{"formula": "CsAgMn2I8", "sg": "R-3", "xc": "r2SCAN+U+rVV10", "net magnetic moment μ [μB per atom]": 0.67}
{"formula": "AgIrO4", "sg": "#2", "xc": "r²SCAN", "net magnetic moment μ [μB per atom]": 0.00}